{"compound": "O-deficient site (V_O) with added H close to the a-SiO2/a-InGaZnO4 interface", "system": "in the amorphous SiO2, 1.6 Å away from interface 1", "method": "HISS", "remark": "one site in one model; a nearby site is lower; a lower state of another sort isn't counted; the passivant doesn't stay bonded at the defect; not checked against measurements", "energy required to remove the H atom to a free neutral atom at fixed defect charge +1 [eV]": 4.35}